Formula; Space group; Case; Method; Remark; Result
SrThF6; Fm-3m; -; DFT-PBEsol; -; "lowest zone-centre optic mode frequency (negative when imaginary) 31.59 1/cm; one-third of the trace of the high-frequency dielectric tensor 1.873; mean long-wavelength refractive index 1.369; birefringence (ne − no) 0.000"
Mg2ScZn; P4mm; -; PET-OMat-S (machine-learned potential); -; bulk modulus K 49 GPa
TaFeIrZn; F-43m, No. 216; -; MACE-MPA-0 (machine-learned potential); -; lowest zone-centre optic mode frequency (negative when imaginary) 148.3 1/cm
Na2Tl2Se5S; Cm, No. 8; -; DFT-PBEsol; -; atomic volume 26.4 Å³ per atom
Hf3ZrN2S2; P3m1, No. 156; -; DFT-PBEsol; -; "lowest zone-centre optic mode frequency (negative when imaginary) 81.41 1/cm; phonon contribution to the basal-plane electrical resistivity at 300 K 18.99 μΩ·cm; e-ph resistivity at 300 K (I ∥ c) 44.89 μΩ·cm; λep 0.594; electron mean free path at 300 K 5.134 nm"
CdZnGe2Bi4; I-4; -4.5% biaxial strain in the (001) plane; DFT-r2SCAN; -; "unit-cell edge length a 6.178 Å; unit-cell parameter c 13.38 Å; density 7.538 g/cm³; average nearest-neighbor distance 2.720 Å; shortest Bi–neighbor distance in the first coordination shell 2.689 Å; longest Bi–X distance (X = first-shell neighbor) 2.829 Å"
MgPb2SnSe2S2; P2/m; -; BLYP; -; atomic volume 27.5 Å³ per atom
Fe5Rh; C2/m, No. 12; -; DFT-HSE06; -; "DOS near EF (about ±0.2 eV) 0.371 states/eV per atom; spin polarisation in the vicinity of the Fermi level -48.56 %; maximum local spin moment 3.221 Bohr magnetons"
Mo4Cu3Pt; Cmm2, No. 35; -; PET-OMat-S (machine-learned potential); without LO-TO splitting; maximum zone-center phonon frequency (no LO-TO splitting) 237 1/cm
BaPtZn; P6_3/mmc, No. 194; -; DFT-HSE06; without LO-TO splitting; maximum zone-center phonon frequency (no LO-TO splitting) 164 1/cm
Cs2Sn2PSb; P3m1, No. 156; -; DFT-HSE06; -; atomic volume 37.6 Å³ per atom
rhombohedral KNbO3; R3m, No. 160; (0001) plane strained biaxially by -1%; SevenNet-0+D3(BJ) (machine-learned potential); -; "strain energy 2.158 meV per atom; average of the two in-plane principal stresses (tension taken as positive) -2.623 GPa"
ordered Mo0.75W0.25O3; Pm, No. 6; -; DFT-r2SCAN; doubtful; hole effective mass mh* harmonically averaged over directions 1.527 m_e
NiNb; P2_1/m, No. 11; at the lattice parameters of NiHf; AM05; -; "DOS near EF (about ±0.2 eV) 1.115 states/eV per atom; ⟨vF⟩ 1.926 10⁵ m/s"
MoTa2W3; Cmm2; -; DFT (LDA); -; DOS near EF (about ±0.2 eV) 0.498 states/eV per atom
CsPbBr3; R-3c, No. 167; (0001) plane strained biaxially by +1.5%; DFT-r2SCAN; -; "strain energy 1.702 meV per atom; average of the two in-plane principal stresses (tension taken as positive) 0.447 GPa"